Simulation summary

crystal & symmetry & functional & volume [Å³/atom] \\
\hline
CrNbO7Y & P-1, no. 2 & r2SCAN+rVV10 & 12.6 \\
Au8Hf3In13 & R3m, no. 160 & r2SCAN & 23.0 \\
F8InTa & C2, no. 5 & r2SCAN+rVV10 & 14.3 \\
K7Nb4Se12 & P-62m, no. 189 & r2SCAN+rVV10 & 28.8 \\